Computed values

Calculations on Rb3As (space group P63/mmc) (on the lattice of K3As) with GGA-PBEsol (remark: doubtful) yield a DOS within ~0.2 eV of EF of 0.055 states/eV per atom. With r2SCAN meta-GGA, we obtain for Ti2VCN2 (space group I4mm) a DOS within ~0.2 eV of EF of 0.448 states/eV per atom, a ħω_p (directional average) of 5.430 eV, a Drude plasma frequency for light polarized in the basal plane of 6.268 eV, a Drude ħω_p (c-axis component) of 3.142 eV, an orientation-averaged ρλ product of 8.358 10⁻¹⁶ Ω m² and a ρλ figure of merit for basal-plane transport of 6.458 10⁻¹⁶ Ω m². With r2SCAN meta-GGA, we obtain for AuGa2 (space group Fm-3m) a DOS within ~0.2 eV of EF of 0.292 states/eV per atom and a Fermi velocity averaged over the Fermi surface of 11.58 10⁵ m/s. Calculations on YGa6 (space group Pm-3m) with TPSS (remark: doubtful) yield a DOS within ~0.2 eV of EF of 0.573 states/eV per atom. With MS2, we obtain for ZrNb2C (space group P63/mmc) a DOS within ~0.2 eV of EF of 0.969 states/eV per atom. With r2SCAN meta-GGA, we obtain for TiAlN2 (space group P4/nmm) a DOS within ~0.2 eV of EF of 0.183 states/eV per atom. With GGA-PBE, we obtain for LiMgPdCd (space group F-43m) a DOS within ~0.2 eV of EF of 0.365 states/eV per atom, a Fermi velocity averaged over the Fermi surface of 9.405 10⁵ m/s, a GH of 23.69 GPa, a Young's modulus E in the Hill approximation of 63.53 GPa, a C11 of 77.33 GPa and a C12 of 61.08 GPa. Calculations on CrB-type CaSi (space group Cmcm) (2 GPa) with GGA-PBEsol yield a DOS within ~0.2 eV of EF of 0.459 states/eV per atom, a ħω_p (directional average) of 3.067 eV and an orientation-averaged ρλ product of 23.32 10⁻¹⁶ Ω m². Calculations on hexagonal close-packed Ag (hcp (A3) input geometry) with SCC-DFTB (tight binding) yield a DOS within ~0.2 eV of EF of 0.354 states/eV per atom, a Fermi velocity averaged over the Fermi surface of 10.76 10⁵ m/s and an energy relative to fcc of -1.00 meV per atom. Calculations on rock-salt ScN (space group Fm-3m) (-1.2% biaxial strain in the (001) plane) with AM05 yield a DOS within ~0.2 eV of EF of 0.033 states/eV per atom, a strain energy of 5.216 meV per atom and an average in-plane stress (tensile positive) of -6.137 GPa. With TPSS, we obtain for Zr2TiN (space group P63/mmc) a DOS within ~0.2 eV of EF of 0.896 states/eV per atom. Calculations on HfTaN2 (space group P-6m2) with GGA-PBEsol yield a DOS within ~0.2 eV of EF of 0.321 states/eV per atom, a Fermi velocity averaged over the Fermi surface of 5.000 10⁵ m/s, a ħω_p (directional average) of 4.534 eV, a Drude plasma frequency for light polarized in the basal plane of 3.689 eV, a Drude ħω_p (c-axis component) of 5.869 eV and an orientation-averaged ρλ product of 12.99 10⁻¹⁶ Ω m². Calculations on Sc2BC2 (space group I4/mmm) with AM05 yield a DOS within ~0.2 eV of EF of 0.363 states/eV per atom. Calculations on TiWSi (space group P3m1) with DFT-LDA yield a DOS within ~0.2 eV of EF of 0.600 states/eV per atom and a Fermi velocity averaged over the Fermi surface of 2.257 10⁵ m/s. With GGA-PBE, we obtain for Hg (space group P6/mmm) a DOS within ~0.2 eV of EF of 0.145 states/eV per atom. With GGA-PBEsol, we obtain for δ-Al3Ni2 (+3% [0001] uniaxial strain) a DOS within ~0.2 eV of EF of 0.265 states/eV per atom, a ħω_p (directional average) of 5.309 eV, a Drude plasma frequency for light polarized in the basal plane of 5.720 eV, a Drude ħω_p (c-axis component) of 4.373 eV, an orientation-averaged ρλ product of 13.77 10⁻¹⁶ Ω m² and a ρλ figure of merit for basal-plane transport of 11.96 10⁻¹⁶ Ω m².